Calculated properties

Crystal; System; Functional; Remark; ¹⁷O quadrupolar coupling constant C_Q [MHz]
amorphous form of InGaZnO₄; "O atom (bonded to 1 In, 1 Ga and 2 Zn; 3.61 Å from the defect) at an O vacancy (charge 0; the missing O was bonded to 1 In and 3 Zn; nearest metals In at 1.6 Å, Zn at 1.8 Å, Zn at 2.2 Å, Zn at 2.6 Å and In at 3.2 Å)"; HSE06 on r2SCAN geometries; "such values missed their lab check; a learned potential made the glass"; -3.16